{"formula": "cubic Na2TlBi", "sg": "Fm-3m", "case": "temperature: 300", "xc": "a constant relaxation time in r2SCAN with spin-orbit coupling", "S (undoped, T = 300 K) [uV/K]": 52}